Compound & Symmetry & System & Theory & Migration energy [eV] \\
\hline
CaTi$_2$O$_4$ & Cmcm, #63 & Ca vacancy diffusion, ion charge: 2, path: the easiest & r2SCAN+U on a learned potential's paths & 1.69 \\